Task: estimate the r2SCAN meta-GGA result for B on Al's site near Al on Ru's site in AlRu [Pm-3m, #221].
Answer: B offset from the closest perfect-lattice Al site 0.36 Å